Simulation summary

Crystal & Symmetry & Theory & Mean atoms-in-molecules (AIM) basin volume for Ti [Å3] & Mean atoms-in-molecules (AIM) basin volume for Ta [Å3] & Mean atoms-in-molecules (AIM) basin volume for Mo [Å3] \\
\hline
Mo$_2$Ta$_3$Ti & P4/mmm, No. 123 & r2SCAN meta-GGA & 11.9 & 18.0 & 18.0 \\